Computed values

Compound & Case & Theory & Remark & ²H QCC (C_Q) [MHz] & Electric-field-gradient (EFG) asymmetry η \\
\hline
amorphous In-Ga-Zn-O (In:Ga:Zn = 5:1:3) & H atom (neighbours In at 1.84 Å (which has 4 O), In at 1.89 Å (5 O); nearest O at 2.56 and 2.75 Å) at an O vacancy with one H 2.5 Å away (charge -1; as H on metal; the missing O was bonded to 2 In, 1 Ga and 1 Zn; the metals nearest to the vacant site are In at 1.8 Å, In at 1.9 Å, In at 2.7 Å, In at 3.3 Å and Ga at 3.6 Å) & LAK on r²SCAN geometries & such values missed their lab check, which had only other elements; a learned potential made the glass; it may ionize in a larger cell; metals trap two of the electrons, and in HSE06 such forms are almost never as stable as charge +1 & 0.079 & 0.09 \\
amorphous In-Ga-Zn-O (In:Ga:Zn = 2:1:3) & H atom (neighbours Zn at 1.74 Å (which has 5 O), Zn at 1.76 Å (4 O), In at 2.27 Å (5 O); nearest O at 2.72 and 2.74 Å) at an O vacancy holding one H (charge +1; as H on metal; the missing O was bonded to 1 In, 1 Ga and 2 Zn; nearest metals Zn at 1.8 Å, Zn at 1.9 Å, In at 2.2 Å, Ga at 2.3 Å and Zn at 3.4 Å) & HSE06 on r²SCAN geometries & such values missed their lab check, which had only other elements; a learned potential made the glass; the sign means little, as η is near 1 & 0.043 & 0.89 \\
gallium zinc oxide (amorphous, 1 Ga per 5 Zn) & H atom (of a hydroxyl; nearest O at 0.971 and 1.92 Å; its O has Zn at 1.97 Å (which has 4 O), Zn at 1.98 Å (4 O), Zn at 2.46 Å (5 O)) at interstitial H (charge +1; as a hydroxyl; nearest metals Zn at 2.3 Å, Zn at 2.3 Å, Zn at 2.5 Å, Zn at 2.6 Å and Zn at 2.6 Å) & LAK on r²SCAN geometries & such values missed their lab check, which had only other elements; a learned potential made the glass & 0.274 & 0.06 \\
amorphous In-Ga-Zn-O (In:Ga:Zn = 1:3:2) & H atom (of a hydroxyl; nearest O at 0.970 and 1.96 Å; its O has Zn at 2.05 Å (which has 4 O), Zn at 2.15 Å (4 O), In at 2.30 Å (5 O)) at interstitial H (charge -1; as a hydroxyl; nearest metals Zn at 2.6 Å, Zn at 2.7 Å, Ga at 2.7 Å, In at 2.8 Å and Ga at 2.9 Å) & LAK on r²SCAN geometries & such values missed their lab check, which had only other elements; a learned potential made the glass; metals trap two of the electrons, and in HSE06 such forms are almost never as stable as charge +1 & 0.279 & 0.06 \\
indium gallium oxide (amorphous, 1 In per 5 Ga) & H atom (of a hydroxyl; nearest O at 0.980 and 1.73 Å; its O has Ga at 2.10 Å (which has 6 O), In at 2.13 Å (6 O), In at 2.33 Å (5 O)) at interstitial H (charge +1; as a hydroxyl; nearest metals Ga at 2.3 Å, In at 2.4 Å, Ga at 2.5 Å, In at 2.7 Å and Ga at 2.8 Å) & HSE06 on r²SCAN geometries & such values missed their lab check, which had only other elements; a learned potential made the glass & 0.238 & 0.12 \\
amorphous In-Ga-Zn-O (In:Ga:Zn = 1:2:1) & H atom (neighbours In at 1.76 Å (which has 4 O), Zn at 1.94 Å (3 O); nearest O at 2.67 and 2.76 Å) at an O vacancy holding one H (charge -1; as H on metal; the missing O was bonded to 1 In, 1 Ga and 1 Zn; nearest metals Zn at 1.7 Å, Ga at 1.9 Å, In at 2.6 Å, Ga at 3.0 Å and Ga at 3.4 Å) & LAK on r²SCAN geometries & such values missed their lab check, which had only other elements; a learned potential made the glass; it may ionize in a larger cell; metals trap two of the electrons, and in HSE06 such forms are almost never as stable as charge +1 & 0.064 & 0.18 \\
InGaZnO4 with an amorphous structure & H atom (of a hydroxyl; nearest O at 0.978 and 1.76 Å; its O has In at 2.05 Å (which has 6 O), In at 2.12 Å (6 O)) at interstitial H (charge +1; as a hydroxyl; nearest metals Ga at 2.3 Å, In at 2.5 Å, Zn at 2.5 Å, In at 2.8 Å and In at 3.4 Å) & HSE06 on r²SCAN geometries & such values missed their lab check, which had only other elements; a learned potential made the glass; includes a lasting rearrangement of the glass & 0.246 & 0.09 \\
amorphous In-Ga-Zn-O (In:Ga:Zn = 10:1:1) & H atom (neighbours Ga at 1.55 Å (which has 3 O); nearest O at 2.75 and 2.77 Å) at an O vacancy holding one H (charge -1; as H on metal; the missing O was bonded to 2 In and 1 Ga; nearest metals In at 1.6 Å, In at 2.1 Å, Ga at 2.4 Å, Zn at 3.6 Å and In at 3.9 Å) & LAK on r²SCAN geometries & such values missed their lab check, which had only other elements; a learned potential made the glass; it may ionize in a larger cell; metals trap two of the electrons, and in HSE06 such forms are almost never as stable as charge +1 & 0.080 & 0.01 \\
indium zinc oxide (amorphous, 1 In per 2 Zn) & H atom (of a hydroxyl; nearest O at 0.995 and 1.67 Å; its O has Zn at 2.09 Å (which has 5 O), In at 2.15 Å (5 O), In at 2.16 Å (5 O)) at interstitial H (charge -1; as a hydroxyl; nearest metals Zn at 2.2 Å, Zn at 2.5 Å, Zn at 2.6 Å, In at 2.8 Å and In at 2.9 Å) & r2SCAN meta-GGA & such values missed their lab check, which had only other elements; a learned potential made the glass; it may ionize in a larger cell; metals trap two of the electrons, and in HSE06 such forms are almost never as stable as charge +1 & 0.201 & 0.07 \\
indium gallium oxide (amorphous, 2 In per 1 Ga) & H atom (neighbours Ga at 1.69 Å (which has 4 O), In at 2.19 Å (5 O); nearest O at 2.38 and 2.42 Å) at interstitial H (charge -1; as H on metal; nearest metals Ga at 1.7 Å, In at 2.2 Å, In at 2.8 Å, Ga at 2.9 Å and Ga at 3.1 Å) & LAK on r²SCAN geometries & such values missed their lab check, which had only other elements; a learned potential made the glass; the structure isn't a minimum in HSE06; usually not the lowest form at this charge & 0.062 & 0.16 \\
amorphous In-Ga-Zn-O (In:Ga:Zn = 3:1:1) & H atom (neighbours In at 1.75 Å (which has 4 O), In at 2.44 Å (5 O); nearest O at 2.36 and 2.48 Å) at an O vacancy with one H 2.7 Å away (charge -1; as H on metal; the missing O was bonded to 4 In; the metals nearest to the vacant site are In at 1.9 Å, In at 2.3 Å, In at 2.6 Å, In at 2.7 Å and In at 2.8 Å) & HSE06 on r²SCAN geometries & such values missed their lab check, which had only other elements; a learned potential made the glass; it may ionize in a larger cell; metals trap two of the electrons, and in HSE06 such forms are almost never as stable as charge +1 & 0.053 & 0.26 \\
indium zinc oxide (amorphous, 1 In per 3 Zn) & H atom (neighbours Zn at 1.65 Å (which has 4 O), Zn at 1.77 Å (5 O); nearest O at 2.38 and 2.58 Å) at interstitial H (charge -1; as H on metal; nearest metals Zn at 1.7 Å, Zn at 1.8 Å, Zn at 2.4 Å, Zn at 3.0 Å and Zn at 3.3 Å) & LAK on r²SCAN geometries & such values missed their lab check, which had only other elements; a learned potential made the glass; it may ionize in a larger cell; usually not the lowest form at this charge & 0.063 & 0.24 \\